Calculated properties

r2SCAN run on amorphous InGaZnO4 generated with a cooling rate of 3 K/ps, Zn atom (bonded to 4 O; 2.99 Å from the defect) at an O vacancy (charge +2; the missing O was bonded to 1 In, 1 Ga and 2 Zn; nearest metals Zn at 2.1 Å, Zn at 2.3 Å, In at 2.5 Å, Zn at 3.0 Å and Ga at 3.1 Å) (remark: not checked against measurements; a learned potential made the glass; includes a lasting rearrangement of the glass; without the cell's charged background, about 0.2 eV higher per unit of positive charge; with the core hole its sign may differ) finished: initial-state zinc 1s core-electron binding energy minus its mean value in the film without defects = 0.22 eV, defect-induced initial-state shift in the Zn 1s binding energy of the same atom = 0.00 eV
r2SCAN run on amorphous In-Ga-Zn-O (In:Ga:Zn = 5:1:6), Zn atom (bonded to 4 O; 2.97 Å from the defect) at an O vacancy holding one H (charge +1; as H on metal; the missing O was bonded to 1 In, 1 Ga and 2 Zn; nearest metals Ga at 1.8 Å, Zn at 2.0 Å, In at 2.1 Å, Zn at 2.7 Å and Zn at 3.0 Å) (remark: not checked against measurements; a learned potential made the glass; without the cell's charged background, about 0.2 eV higher per unit of positive charge; with the core hole its sign may differ) finished: initial-state zinc 1s core-electron binding energy minus its mean value in the film without defects = 0.09 eV, defect-induced initial-state shift in the Zn 1s binding energy of the same atom = 0.23 eV
r2SCAN run on amorphous In-Ga-Zn-O (In:Ga:Zn = 3:1:2), Zn atom (bonded to 4 O; 3.54 Å from the defect) at an O vacancy (charge 0; the missing O was bonded to 2 In and 2 Zn; nearest metals Zn at 1.7 Å, In at 2.0 Å, Zn at 2.3 Å, In at 2.5 Å and In at 3.2 Å) (remark: not checked against measurements; a learned potential made the glass; it may ionize in a larger cell; with the core hole its sign may differ) finished: initial-state zinc 1s core-electron binding energy minus its mean value in the film without defects = 0.39 eV, defect-induced initial-state shift in the Zn 1s binding energy of the same atom = 0.27 eV
r2SCAN run on indium zinc oxide (amorphous, 1 In per 5 Zn), Zn atom (neighbours O at 1.94, 1.98, 2.05, 2.16 and 2.41 Å; nearest metal Zn at 2.81 Å), quenched structure 2, no defects (remark: not checked against measurements; a learned potential made the glass) finished: initial-state zinc 1s core-electron binding energy minus its mean value in the film without defects = 0.14 eV